Simulation summary

At the r2SCAN meta-GGA level, LaSH (P-6m2, No. 187) shows a volume of 18.3 Å3/atom.
According to ωB97X, Ca3Bi3As2PS3 (Cm, No. 8) has a computed smallest direct gap of 5.351 eV.
At the WC level, L10 CoPt (P4/mmm, No. 123) (shear strain of +3.38% between the [100] and [001] directions) shows a computed energy gap of 0.00 eV. Experimentally, unstrained CoPt (phase not stated) has a band gap of 0 eV (metallic, no gap).
According to DFT (PBEsol), CoRu2Cu (P4/mmm, No. 123) has a magnetization M of 0.20 μ_B/atom.
According to optB88-vdW, YW4Cu3O12 (Im-3, No. 204) (lattice fixed to that of YCr4Cu3O12) has a density of states within about 0.4 eV of the Fermi energy of 0.408 states/eV per atom.
According to r2SCAN+D3(BJ), ordered Ta0.25Nb0.75S1.25Te0.75 (P3m1, No. 156) has a density ρ of 6.293 g cm⁻³, a mean NN distance of 2.547 Å, a cell length a of 3.460 Å, a unit cell dimension c of 25.52 Å and a mean Nb-site bond distance (CN = 6) of 2.623 Å.
At the r2SCAN meta-GGA level, Ti4N3O (Cmmm, No. 65) shows a density of states within about 0.2 eV of the Fermi energy of 0.381 states/eV per atom.
At the HSE06 hybrid DFT level, CeZnIn (P63/mmc, No. 194) (+1.5% equibiaxial strain in (11-20)) (remark: doubtful) shows a volume of 24.9 Å3/atom.
At the DFT-LDA level, Ag2HgGeS4 (Pmn21, No. 31) (lattice fixed to that of Ag2HgGeSe4) shows a computed energy gap of 0.00 eV.
At the DFT-LDA level, ZrTi2VC4 (C2/m) (-2.4% biaxial strain in the (001) plane) shows an energy difference ΔE with respect to the unstrained lattice of 23.45 meV per atom and an avg. in-plane stress (+ = tension) of -15.97 GPa.
According to DFT (PBEsol), ordered Mg0.2Hg0.4Zn0.4Se (C2221, No. 20) has a volume of 25.7 Å3/atom.
According to r2SCAN meta-GGA, hematophanite (Pb4Fe3O8Cl) (at 12 GPa) has a volume change of -11.30 %.